Within DFT (PBEsol), Zr2VRh (P4/mmm) (remark: without LO-TO splitting) is found to have a highest zone-center phonon frequency of 242 cm⁻¹.
Ta2VCu (P42/mmc) was studied in r2SCAN+D3(BJ), where its density of states within about 0.4 eV of the Fermi level equals 0.957 states/eV per atom, its spin polarisation near the Fermi level equals 15.80 % and its largest spin moment on one atom equals 0.909 μB.
ordered Ba0.25Sr0.5Ca0.25Se (P2/m) (-3% uniaxial strain along [100], other dimensions held) was studied in AM05, where its energy relative to the unstrained cell equals 7.161 meV/atom and its uniaxial stress, positive in tension equals -2.475 GPa.
WV2N (C2/m) was studied in HISS, where its calculated band gap equals 0.00 eV.